{"compound": "SbAs3O4F4", "space_group": "P1, triclinic", "method": "r²SCAN+D3(BJ)", "bulk modulus [GPa]": 12}
{"compound": "LaNaSeS", "space_group": "C2/m, monoclinic", "method": "PBEsol", "static permittivity": 14.7}
{"compound": "Ni2Pt7", "space_group": "P-31m, trigonal", "method": "PET-OMat-S (machine-learned potential)", "volume [Å³/atom]": 14.7}
{"compound": "GaB2NAs2", "space_group": "P3m1, trigonal", "system": "at 1.5 GPa", "method": "LDA", "remark": "doubtful: the gap is so narrow that the bands may be crossed or inverted", "calculated band gap [eV]": 0.04}
{"compound": "WTaHf", "space_group": "Imma, orthorhombic", "method": "MS1", "density of states within about 0.2 eV of the Fermi level [states/eV per atom]": 1.093}
{"compound": "Ca3SeTe2", "space_group": "Immm, orthorhombic", "method": "vdW-DF3-opt2", "remark": "doubtful", "mean electron mass [m_e]": 0.37}
{"compound": "CsIrSe2", "space_group": "R3m", "method": "r2SCAN", "mean electron mass [m_e]": 0.41}
{"compound": "Be4SiGe", "space_group": "R-3m, rhombohedral", "method": "LDA", "remark": "without LO-TO splitting", "top optical phonon [cm-1]": 540}
{"compound": "CdHg3O4", "space_group": "Pm", "system": "-1% biaxial strain in the (010) plane", "method": "LDA", "energy relative to the unstrained cell [meV/atom]": 1.530, "mean in-plane stress, positive in tension [GPa]": -1.718}
{"compound": "Ga3In3Ba4Si2", "space_group": "Imm2, orthorhombic", "method": "HSE06", "remark": "doubtful: the cell and its end members may not have kept one structure", "energy of mixing from Ba2Ga3Si and Ba2In3Si in the P-6m2 structure [meV/atom]": 0.337}
{"compound": "Ga2Ru", "space_group": "Fddd, orthorhombic", "system": "-1% isotropic strain within the (100) plane", "method": "PET-OMAD-S (machine-learned potential)", "volume [Å³/atom]": 13.7}
{"compound": "CaRuO4", "space_group": "I41/a", "system": "+0.5% biaxial strain in the (001) plane", "method": "r²SCAN0", "calculated band gap [eV]": 3.26}
{"compound": "ScZr2MgN", "space_group": "P4/mmm", "method": "LDA", "calculated band gap [eV]": 0.00}
{"compound": "SiSn", "space_group": "P-4m2", "method": "PBEsol", "lowest optical phonon at the zone centre (negative if imaginary) [cm⁻¹]": 38.89, "mean lattice thermal conductivity at 300 K [W/(m K)]": 12.34, "lattice thermal conductivity across the c axis at 300 K [W/(m K)]": 15.04, "mean lattice thermal conductivity at 300 K with a single isotope of each element [W/(m K)]": 13.18}
{"compound": "SnCuTi2", "space_group": "P4/mmm, tetragonal", "method": "PBEsol", "phonon-limited resistivity at 300 K [μΩ cm]": 23.3}
{"compound": "SrCaAl2Si2O8F2", "space_group": "C2", "system": "-2.25% biaxial strain in the (010) plane", "method": "r2SCAN", "lowest optical phonon at the zone centre (negative if imaginary) [cm⁻¹]": 73.07, "mean electronic relative permittivity": 2.814, "long-wavelength refractive index (mean over directions)": 1.677}
{"compound": "Cd3S2Se", "space_group": "Pmn21", "method": "r2SCAN", "calculated band gap [eV]": 1.20}
{"compound": "Cs3PS3", "space_group": "R3m", "system": "-0.75% uniaxial strain along [1-100]", "method": "PBEsol", "calculated smallest direct gap [eV]": 2.480}
{"compound": "WFe2Ni", "space_group": "I4/mmm", "method": "PET-OMat-S (machine-learned potential)", "remark": "without LO-TO splitting", "top optical phonon [cm-1]": 245}
{"compound": "Zr3HfO8", "space_group": "I-42m, tetragonal", "method": "r2SCAN", "highest zone-centre vibration of the computed cell [cm⁻¹]": 712.7, "energy of mixing from HfO2 and ZrO2 in the P42/nmc structure [meV/atom]": 0.805}
{"compound": "ZrTe", "space_group": "I4_1md, tetragonal", "method": "MACE-MPA-0 (machine-learned potential)", "lowest optical phonon at the zone centre (negative if imaginary) [cm⁻¹]": 99.30}
{"compound": "Hg2SiS4", "space_group": "I-42m", "method": "r²SCAN+SOC", "hole mass (harmonic mean over directions) [m_e]": 0.739}
{"compound": "YLa2Ag", "space_group": "I-4m2, tetragonal", "method": "HSE06", "lowest optical phonon at the zone centre (negative if imaginary) [cm⁻¹]": -40.45}
{"compound": "HgLaPO", "space_group": "P4/nmm, tetragonal", "method": "r²SCAN+rVV10", "hole mass (harmonic mean over directions) [m_e]": 0.361}
{"compound": "CuRhMo", "space_group": "Imm2, orthorhombic", "method": "r2SCAN", "volume [Å³/atom]": 13.6}
{"compound": "PdCeSb", "space_group": "P6_3/mmc, hexagonal", "method": "LDA", "density of states within about 0.2 eV of the Fermi level [states/eV per atom]": 3.822, "spin polarisation near the Fermi level [%]": 83.46, "largest spin moment on one atom [μB]": 0.817, "expt.": "PdCeSb (phase not stated): ordered moment 0.9 μB (for Ce, low temperature)"}
{"compound": "La2OS2", "space_group": "Ibam, orthorhombic", "method": "LDA", "calculated band gap [eV]": 0.61}
{"compound": "RhIn2", "space_group": "I4/mcm", "method": "BEEF-vdW", "volume [Å³/atom]": 21.0}
{"compound": "GeSc2STe3", "space_group": "R3m, rhombohedral", "method": "r²SCAN+rVV10", "lowest optical phonon at the zone centre (negative if imaginary) [cm⁻¹]": 35.45}
{"compound": "CsSnF2Br", "space_group": "Cm", "method": "PBEsol+D3(BJ)", "remark": "without LO-TO splitting", "top optical phonon [cm-1]": 380}
{"compound": "Al3InP4", "space_group": "Pmm2, orthorhombic", "method": "LDA", "volume [Å³/atom]": 21.2}
{"compound": "Be2MgSeS2", "space_group": "Cc, monoclinic", "method": "optB86b-vdW", "energy of formation [eV/atom]": -1.18}